{"formula": "triclinic Li4P4O8N4H4·4H2O", "sg": "P-1", "case": "hole-type charge carriers", "xc": "r2SCAN + spin-orbit coupling", "remark": "The holes are so heavy that they may hop rather than move in bands, which the calculation assumes", "maximum S²σ/τ at 300 K [×10¹⁰ W/(m K² s)]": 1.2, "maximum S²σ/τ at 600 K [×10¹⁰ W/(m K² s)]": 0.66, "maximum S²σ/τ at 900 K [×10¹⁰ W/(m K² s)]": 0.45}
{"formula": "wurtzite GeSi", "sg": "P63mc", "case": "holes", "xc": "r2SCAN + spin-orbit coupling", "remark": "The undoped crystal's own electrons and holes change the coefficient by 10 μV/K or more up to 10¹⁸ per cm³ at 600 K and up to 10¹⁹ at 900 K, and the second set's often at heavier doping and lower temperature too. Those values, of which some even have their sign reversed, hang on the gap, and on giving electrons and holes the same relaxation time. r2SCAN usually makes a gap too narrow. HSE06 gives these bands a gap of 0.91 eV", "peak relaxation-time-normalized power factor at 300 K with S at least 100 μV K⁻¹ in absolute value [×10¹⁰ W/(m K² s)]": 3.9, "peak relaxation-time-normalized power factor at 600 K with S at least 100 μV K⁻¹ in absolute value [×10¹⁰ W/(m K² s)]": 12, "peak relaxation-time-normalized power factor at 900 K with S at least 100 μV K⁻¹ in absolute value [×10¹⁰ W/(m K² s)]": 26}
{"formula": "Sr2La2MgTi3O12", "sg": "P1", "case": "electrons", "xc": "HSE06 + spin-orbit coupling", "maximum S²σ/τ at 300 K [×10¹⁰ W/(m K² s)]": 7.7, "maximum S²σ/τ at 600 K [×10¹⁰ W/(m K² s)]": 15, "maximum S²σ/τ at 900 K [×10¹⁰ W/(m K² s)]": 21}
{"formula": "rhombohedral Mg3Ga2Se6", "sg": "R3", "case": "hole-type charge carriers", "xc": "r2SCAN + spin-orbit coupling", "maximum S²σ/τ at 300 K [×10¹⁰ W/(m K² s)]": 11, "maximum S²σ/τ at 600 K [×10¹⁰ W/(m K² s)]": 19, "maximum S²σ/τ at 900 K [×10¹⁰ W/(m K² s)]": 22}
{"formula": "tetragonal SmCuP2", "sg": "I4/mmm", "case": "n-type carriers", "xc": "HSE06", "maximum S²σ/τ at 600 K [×10¹⁰ W/(m K² s)]": 0.59, "maximum S²σ/τ at 900 K [×10¹⁰ W/(m K² s)]": 2.9}
{"formula": "monoclinic Mg3WO6", "sg": "P21/c", "case": "hole-type charge carriers", "xc": "HSE06 + spin-orbit coupling", "maximum S²σ/τ at 300 K [×10¹⁰ W/(m K² s)]": 14, "maximum S²σ/τ at 600 K [×10¹⁰ W/(m K² s)]": 26, "maximum S²σ/τ at 900 K [×10¹⁰ W/(m K² s)]": 30}
{"formula": "monoclinic Sb2Se3", "sg": "P21/m", "case": "n-type carriers", "xc": "HSE06 + spin-orbit coupling", "peak relaxation-time-normalized power factor at 300 K with S at least 100 μV K⁻¹ in absolute value [×10¹⁰ W/(m K² s)]": 1.9, "peak relaxation-time-normalized power factor at 600 K with S at least 100 μV K⁻¹ in absolute value [×10¹⁰ W/(m K² s)]": 19}
{"formula": "Bi2GeSe4", "sg": "R-3m", "case": "holes", "xc": "HSE06 + spin-orbit coupling", "peak relaxation-time-normalized power factor at 300 K with S at least 100 μV K⁻¹ in absolute value [×10¹⁰ W/(m K² s)]": 23}